r2SCAN-D4 on a saddle from the learned potential OrbMol-v2 run on gas-phase ligand exchange Ir(EtCp)(CO)2 + AlH3 → IrH(CO)2 + AlH2(EtCp) (remark: not checked against measurements; DFT didn't confirm this saddle) finished: transition-state electronic energy relative to the separated reactants (singlet path, step 2 of 2) = -66.8 kJ/mol
PW6B95-D3(BJ) on a saddle from the learned potential OrbMol-v2 run on vapor-phase SiCl₂ insertion into a bond of CrO₂Cl₂ producing CrO₂(SiCl₃)Cl (remark: not checked against measurements; DFT didn't confirm this saddle) finished: transition-state electronic energy relative to the separated reactants (singlet path) = -7.8 kJ/mol